{"formula": "siloxane-terminated α-quartz SiO2(0001) surface", "case": "surface O atom (bonded to 2 Si, and to Al of the adsorbate; 0.1 Å above the adsorbate-free surface's top heavy atom) beside intact adsorbed AlMe2Cl, at a coverage of 0.70/nm²", "xc": "r2SCAN ΔSCF on r2SCAN+rVV10 geometries", "remark": "its lab check passed, but had no case like this", "O 1s BE (vs. E_vac of the adsorbate-free surface, one-point calibration to experiment) [eV]": 539.07, "O 1s core-level shift with respect to the substrate line [eV]": 0.76, "O 1s CLS in the initial-state approximation, relative to the substrate peak [eV]": 0.91, "final-state (screening) contribution to the O 1s binding energy shift from the substrate line [eV]": -0.15}
{"formula": "hydroxylated α-Al2O3 (0001) facet with bridge-bonded OH at a surface concentration of 15.3/nm²", "case": "O atom (in C4H10O2Sb; bonded to C and Sb; accepting an H bond from O; one of 2 alike) of the adsorbed product of the step O-H* + Sb(OEt)3 → O-Sb(OEt)2* + EtOH, at a coverage of 0.73/nm²", "xc": "r2SCAN ΔSCF on r2SCAN+rVV10 geometries", "remark": "its lab check passed, but had no case like this; the product may have lower forms; less sure, as electrons probably drifted into a level that the hole pulls down", "O 1s BE (vs. E_vac of the adsorbate-free surface, one-point calibration to experiment) [eV]": 535.39, "O 1s core-level shift with respect to the substrate line [eV]": 1.15, "final-state (screening) contribution to the O 1s binding energy shift from the substrate line [eV]": -0.07}
{"formula": "hydroxylated m-HfO2(-111) with terminal and bridging OH coverages of 2.3 and 2.3 nm⁻²", "case": "surface O atom (bonded to Hf, and to Zr of the adsorbate; 0.3 Å above the adsorbate-free surface's top heavy atom) beside the adsorbed product of the step O-H* + O-Zr(NMe2)3* → (O)2Zr(NMe2)2* + HNMe2 (earlier: Zr(NMe2)4 binds at O-H and loses NMe2 as HNMe2), at a coverage of 0.76/nm²", "xc": "r2SCAN ΔSCF on r2SCAN+rVV10 geometries", "remark": "its lab check passed, but had no case like this; the product may have lower forms", "O 1s BE (vs. E_vac of the adsorbate-free surface, one-point calibration to experiment) [eV]": 534.03, "O 1s core-level shift with respect to the substrate line [eV]": -1.17, "O 1s CLS in the initial-state approximation, relative to the substrate peak [eV]": -1.17, "final-state (screening) contribution to the O 1s binding energy shift from the substrate line [eV]": 0.00}
{"formula": "W(110)/m-HfO2(010)/W(110) MIM stack", "case": "O atom (bonded to 4 Hf at 2.12 to 2.29 Å; 4.0 Å from the defect's centre; 4.1 Å into the monoclinic HfO2(010) from the electrode's outer plane) at N on O's site (1.5 Å outside the electrode's outer plane) in a stack", "xc": "PBEsol ΔSCF on r2SCAN geometries", "remark": "atoms' shifts narrowly missed their lab check; one small model of the interface; atoms move off their sites; the oxide's binding energies are probably too high", "O 1s CEBE (zero at EF, scale calibrated to one measured line) [eV]": 531.52}